{"formula": "Ga4InSb5", "sg": "I-4", "xc": "r2SCAN+rVV10", "ΔHf [eV per atom]": -0.20}
{"formula": "NiScC2", "sg": "Amm2", "xc": "PBEsol", "ΔHf [eV per atom]": -0.37}
{"formula": "SiCl4", "sg": "I-42m", "xc": "rVV10", "ΔHf [eV per atom]": -1.39}
{"formula": "ZnNbTi2", "sg": "I4/mmm", "xc": "HSE06", "remark": "doubtful: it includes the strain energy of another functional's geometry", "ΔHf [eV per atom]": -0.04}
{"formula": "Ir7NiTa4", "sg": "C2/m", "xc": "r2SCAN", "ΔHf [eV per atom]": -0.65}
{"formula": "YGaAl2N4", "sg": "Pmm2", "xc": "r2SCAN+SOC", "ΔHf [eV per atom]": -1.25}
{"formula": "Ir7Ta", "sg": "Fm-3m", "xc": "BEEF-vdW", "ΔHf [eV per atom]": -0.29}
{"formula": "Cu5Rh", "sg": "P4/mmm", "xc": "r2SCAN+rVV10", "ΔHf [eV per atom]": 0.04}
{"formula": "GaAlAsSb", "sg": "P3m1", "xc": "HSE06", "remark": "doubtful: it includes the strain energy of another functional's geometry", "ΔHf [eV per atom]": -0.38}
{"formula": "ZrVC2", "sg": "P63/mmc", "xc": "LDA", "remark": "doubtful: it includes the strain energy of another functional's geometry", "ΔHf [eV per atom]": -0.68}
{"formula": "TaSi2C3", "sg": "P3m1", "xc": "RPA@PBEsol", "remark": "doubtful: it includes the strain energy of another functional's geometry", "ΔHf [eV per atom]": -0.03}
{"formula": "Ge4S7O", "sg": "P1", "xc": "LDA", "remark": "doubtful: it includes the strain energy of another functional's geometry", "ΔHf [eV per atom]": -0.50}